Bi2Mg4O9 (P-3c1), Li replacing Mg by the study of a defect (r2SCAN, against HSE06's band edges, with one trapped carrier's self-interaction removed) -> ΔE_f of the defect at midgap under optimal growth conditions for its formation 1.35 eV
HfGe2O6 (C2/c), interstitial Sc by the study of a defect (r2SCAN, against HSE06's band edges) -> ΔE_f of the defect at midgap under optimal growth conditions for its formation 0.59 eV, interstitial E_f at E_F = E_g/2 (elemental chemical potential) -5.11 eV
HgSe3Zn2 (Cc), Li replacing Zn by the study of a defect (r2SCAN+rVV10, against HSE06's band edges) -> ΔE_f of the defect at midgap under optimal growth conditions for its formation 0.16 eV
Ta9VO25 (I-4), Ru on V's site by the study of a defect (r2SCAN, against HSE06's band edges) -> ΔE_f of the defect at midgap under optimal growth conditions for its formation 1.13 eV
thoreaulite (O6SnTa2), H interstitial defect by the study of a defect (r2SCAN, against HSE06's band edges) -> ΔE_f of the defect at midgap under optimal growth conditions for its formation 1.17 eV
scandium(III) selenide (Fddd), Sn replacing Se by the study of a defect (r2SCAN, against HSE06's band edges) -> ΔE_f of the defect at midgap under optimal growth conditions for its formation 1.82 eV, E_form (lowest-energy defect site, midgap E_F, growth conditions favouring the defect) 1.71 eV
KP3Si2 (C2/c), In replacing Si by the study of a defect (r2SCAN, against HSE06's band edges, with one trapped carrier's self-interaction removed) -> ΔE_f of the defect at midgap under optimal growth conditions for its formation 0.73 eV
CaGeO3 perovskite (Pnma), interstitial F by the study of a defect (r2SCAN, against HSE06's band edges) -> ΔE_f of the defect at midgap under optimal growth conditions for its formation 3.88 eV, interstitial E_f at E_F = E_g/2 (elemental chemical potential) 0.46 eV
Ca2Ge7O16 (P-4b2), Ge-site vacancy by the study of a defect (r2SCAN, against HSE06's band edges) -> ΔE_f of the defect at midgap under optimal growth conditions for its formation 4.30 eV
Hf7O16Si (P1), La replacing Hf by the study of a defect (r2SCAN, against HSE06's band edges, with one trapped carrier's self-interaction removed) -> ΔE_f of the defect at midgap under optimal growth conditions for its formation 0.96 eV
AlCNSi (P3m1), Na interstitial defect by the study of a defect (r2SCAN, against HSE06's band edges) -> ΔE_f of the defect at midgap under optimal growth conditions for its formation 4.99 eV, interstitial E_f at E_F = E_g/2 (elemental chemical potential) 4.99 eV
α-mercury sulfide, H interstitial defect by the study of a defect (r2SCAN+rVV10, against HSE06's band edges) -> ΔE_f of the defect at midgap under optimal growth conditions for its formation 1.08 eV
Bi12O20Sn (I23), Mg interstitial defect by the study of a defect (r2SCAN, against HSE06's band edges, with one trapped carrier's self-interaction removed) -> ΔE_f of the defect at midgap under optimal growth conditions for its formation 1.35 eV, interstitial E_f at E_F = E_g/2 (elemental chemical potential) -2.46 eV
As8Ga7In (F-43m), Ag interstitial defect by the study of a defect (r2SCAN, against HSE06's band edges) -> ΔE_f of the defect at midgap under optimal growth conditions for its formation 1.93 eV, interstitial E_f at E_F = E_g/2 (elemental chemical potential) 1.93 eV
O26Si4Sr3Ta6 (P-62m), Au interstitial defect by the study of a defect (r2SCAN, against HSE06's band edges) -> ΔE_f of the defect at midgap under optimal growth conditions for its formation 1.81 eV, gold interstitial defect formation energy relative to the pure element, with the Fermi level at midgap 1.81 eV
AgCu3In4Te8 (P1), Li interstitial defect by the study of a defect (r2SCAN+rVV10, against HSE06's band edges) -> ΔE_f of the defect at midgap under optimal growth conditions for its formation 0.83 eV, interstitial E_f at E_F = E_g/2 (elemental chemical potential) -0.84 eV
magnesium telluride (F-43m), Sb replacing Te by the study of a defect (r2SCAN+rVV10, against HSE06's band edges) -> ΔE_f of the defect at midgap under optimal growth conditions for its formation 0.86 eV
zirconium silicate (I41/amd), Y replacing Zr by the study of a defect (r2SCAN, against HSE06's band edges, with one trapped carrier's self-interaction removed) -> ΔE_f of the defect at midgap under optimal growth conditions for its formation -0.30 eV
BaO9Si4 (P321), Ar interstitial defect by the study of a defect (r2SCAN, against HSE06's band edges) -> ΔE_f of the defect at midgap under optimal growth conditions for its formation 3.05 eV, interstitial E_f at E_F = E_g/2 (elemental chemical potential) 3.05 eV
As4BeSi2Zn (I-4), C replacing As by the study of a defect (r2SCAN, against HSE06's band edges) -> ΔE_f of the defect at midgap under optimal growth conditions for its formation 1.55 eV, E_form (lowest-energy defect site, midgap E_F, growth conditions favouring the defect) 1.55 eV
9R perovskite barium metasilicate, Zn replacing Si by the study of a defect (r2SCAN, against HSE06's band edges, with one trapped carrier's self-interaction removed) -> ΔE_f of the defect at midgap under optimal growth conditions for its formation -2.38 eV
orthorhombic inverse perovskite OSiSr3, Sr-site vacancy by the study of a defect (r2SCAN+rVV10, against HSE06's band edges) -> ΔE_f of the defect at midgap under optimal growth conditions for its formation 1.33 eV
3C-silicon carbide (F-43m), Zn replacing Si by the study of a defect (r2SCAN, against HSE06's band edges) -> ΔE_f of the defect at midgap under optimal growth conditions for its formation 4.00 eV
ScGa3N4 (Cm), interstitial Cu by the study of a defect (r2SCAN, against HSE06's band edges) -> ΔE_f of the defect at midgap under optimal growth conditions for its formation 2.87 eV, interstitial E_f at E_F = E_g/2 (elemental chemical potential) 2.82 eV